Simulation summary

Q: What does HSE06 give for the S–Sn complex (S(O)–Sn(Hf)) in baddeleyite-type HfO2 (charge -1, spin 1/2, on the O site with 3 Hf at a mean 2.08 Å, about C1 symmetry, nucleus: O with 3 Hf at 2.11 to 2.19 Å, 2.46 Å from the atom with the most spin) (remark: this charge is never the stable one)?
A: The ¹⁷O isotropic hyperfine coupling constant is -34.2 MHz, the ¹⁷O anisotropic HFCC A_aniso (A∥ = A_iso + 2A_aniso) is -4.45 MHz, the ¹⁷O CQ is -0.69 MHz, the η_EFG is 0.69, the Voronoi atomic spin population ρ is 0.044 electrons and the local s-channel spin population (PAW-sphere projection) is 0.004 electrons.

Task: estimate the r2SCAN+rVV10 result for the band of the symmetric Ge-H stretch of GeH3 bonded to Si (one mode per cell) at the reacting site after the step GeH4(g) → GeH3* + H* (at the two atoms of one dimer (bare Si and bare Si)) on Si(001)-2×1 surface without adsorbates (cell area 2.4 nm²) (remark: not checked against measurements; the product may have lower forms).
Answer: infrared intensity I⊥ (per cell, field perpendicular to the surface plane) 20 km/mol

Task: estimate the r2SCAN+rVV10 result for the etch step *InF3 + HF(g) → *InF3-F + H (on 1 O) (HF splitting its H-F bond) on bixbyite In2O3(111) with a fluorinated surface holding 10.1 F per nm² (at a site with one In that starts bonded to O at 2.09, O at 2.17, O at 2.29, F at 2.11, F at 2.16 and F at 2.24 Å, 1.78 nm² cell) (remark: the surface has many forms, and lower ones may exist).
Answer: Δμ⊥ per cell (initial surface → TS, outward positive) -0.04 e Å

Q: What does RPBE give for diffusion of the pair of substitutional Co and a vacancy on Si sites along the (114)[1-10] symmetric tilt grain boundary in C11b WSi2 (remark: not checked against measurements)?
A: The segregation energy relative to the same defect in bulk WSi2 (negative = favourable) is -4.13 eV.

Q: What does r2SCAN give for interstitial He in BN [F-43m] (in the lowest form on its migration path) (remark: not checked against measurements)?
A: The relaxation volume ΔV_rel of the 0 charge state is 4.1 Å^3.

Task: estimate the LDA + Kubo-Greenwood on PBEsol geometries result for randomly placed interstitial B atoms in Co [P63/mmc] (6.2 per 100 lattice sites, begun with parallel moments, atoms at rest, averaged over directions) (remark: not checked against measurements; functionals differ widely on it; many defects may have changed form on relaxing; not fully relaxed).
Answer: spin-up residual resistivity (spin parallel to the initial moments) 31 μΩ-cm and spin-resolved residual resistivity for spin opposite to the starting magnetization 98 μΩ-cm

Q: What does PBEsol on HSE06 geometries give for an interstitial Mo atom (Mo(i)) in α-GaN (charge +1, spin 1/2, about C3v symmetry, nucleus: Ga with 4 N at 1.93 to 1.96 Å, 3.85 Å from the atom with the most spin, mean of 3 alike) (remark: the isotropic part lacks core polarization)?
A: The ⁶⁹Ga isotropic hyperfine coupling is 25.6 MHz and the axial hyperfine coupling constant b of ⁶⁹Ga (with A∥ = a + 2b) is 1.15 MHz.

Task: estimate the r2SCAN result for an O atom (neighbours Zn at 1.89 Å (which has 4 O), Zn at 1.93 Å (3 O), Zn at 2.00 Å (4 O), Zn at 2.24 Å (4 O); 2.97 Å from the defect) at an O vacancy holding one H (charge +1; as H on metal; the missing O was bonded to 4 Zn; nearest metals Zn at 1.9 Å, Zn at 1.9 Å, Zn at 2.4 Å, Zn at 3.1 Å and Zn at 3.2 Å) in amorphous indium-zinc oxide (1:2 In:Zn) (remark: not checked against measurements; a learned potential made the glass; without the cell's charged background, about 0.2 eV higher per unit of positive charge; with the core hole its sign may differ).
Answer: initial-state ΔBE(O 1s) vs. the O mean in the defect-free film 0.03 eV and initial-state oxygen 1s core-electron binding energy minus that of the same atom without the defect 0.44 eV

Q: What does PBEsol on rescaled r2SCAN geometries give for decohesion at a (100) layer of magnesium atoms substituting for molybdenum in Mo [Im-3m] (Γ_Mg = 2.52 nm⁻² (1 per 4 primitive 2D cells), cell charge q = 0, cleaved between atomic planes spaced by 1.58 Å) (remark: not checked against measurements; may be of another magnetic state)?
A: The rigid ΔW_sep per Mg atom (doped minus pure crystal) is -2.29 eV, the σ_max of the rigid traction–separation curve (estimated at the r²SCAN peak position) is 37.8 GPa and the relative change in cohesive strength vs. the pure crystal (estimated at the r2SCAN peak-stress separation) is -10.4 %.

Task: estimate the HSE06 (partly with r2SCAN force constants) + T-matrix and Boltzmann transport result for an interstitial Ta atom (Ta(i)) in zinc-blende GaAs [F-43m] (defect charge +2, spin moment 3 μB, concentration 1·10²⁰ cm⁻³, RTA solution at T = 300 K, neglecting scattering by free electrons and holes) (remark: the same calculation in r2SCAN missed its lab check on dopants that give free carriers; the defect's scattering is probably a little low; leaves out scattering by the defect's spin or reorientation).
Answer: phonon frequency at 50% thermal conductivity accumulation 1.4 THz and phonon MFP Λ at κ_cum/κL = 50% 180 nm

Task: estimate the HSE06-D3(BJ) result for the band of the antisymmetric C-H stretch of CH3 bonded to Si (6 modes per cell) at the reacting site after the step N-H* + SiMe3(NMe2) → N-SiMe3* + HNMe2 on β-Si3N4(10-10) with 4.5 NH2 and 4.5 NH per nm² (1.3 nm² cell) (remark: the product may have lower forms).
Answer: bond length averaged over the stretching bonds 1.093 angstrom

Task: estimate the r2SCAN result for an O atom (bonded to 3 In and 2 Zn; 4.00 Å from the defect) at an O vacancy holding one H (charge -1; as H on metal; the missing O was bonded to 1 In and 2 Zn; nearest metals Zn at 1.8 Å, In at 1.9 Å, Zn at 1.9 Å, In at 3.1 Å and Ga at 3.5 Å) in non-crystalline In–Ga–Zn oxide with [In]:[Ga]:[Zn] = 3:1:2 (remark: such values missed their lab check; a learned potential made the glass; it may ionize in a larger cell; metals trap two of the electrons, and in HSE06 such forms are almost never as stable as charge +1; the sign means little, as η is near 1).
Answer: ¹⁷O quadrupolar coupling constant C_Q 1.89 MHz and quadrupolar asymmetry 0.93

Task: estimate the r2SCAN-D4/SMD//B3LYP-D4 with 12 explicit outer waters result for coordination of the H2PO4⁻ anion to [Ga(H2PO4)2(H2O)4]⁺ in water to yield neutral [Ga(H2PO4)3(H2O)3] and release one H2O (ligand, in any protonation state: phosphate) (remark: the same calculation in ωB97M-V/SMD missed its lab check; the method's mean absolute error on like measurements is 2.9 log units).
Answer: log K for binding at 25 °C 0.3

Q: What does HSE06 ΔSCF on r2SCAN+rVV10 geometries give for a surface Al atom (bonded to 3 O, and to N of the adsorbate; 0.2 Å below the adsorbate-free surface's top heavy atom) beside intact adsorbed NH3 on bare, unpassivated amorphous Al2O3 (surface coverage 0.90 nm⁻²) (remark: one small patch, and a learned potential made the glass; its calibration, in a metal, may not carry over)?
A: The binding energy Eb of the aluminum 2p3/2 level with respect to the vacuum level of the surface without adsorbates (calibrated to one measured line) is 79.34 eV.

Q: What does r2SCAN give for an interface-adjacent O vacancy for o-HfO2(100) on a-SiO2 (3.0 Å inside o-HfO2 from interface #1, site with 4 Hf neighbours) (remark: one site in one model; shallow levels aren't counted)?
A: The stable charge state with the Fermi level at the VBM of orthorhombic HfO2 is 2 e and the stable charge state with the Fermi level at the CBM of orthorhombic HfO2 is -2 e.

Task: estimate the HSE06-D3(BJ)//r2SCAN+rVV10 result for the etch step (*C)2CH2 → the surface without it + CH2(g) (CH2 leaving; once the site has reacted with 1 H2) on H-passivated diamond(111), one H on each top C atom (0.88 nm² surface cell) (remark: its k-points omit Γ, so the gap may be too wide).
Answer: lowest unoccupied orbital energy ε_LUMO of the slab relative to E_vac (post-step, any volatile product removed) -0.92 eV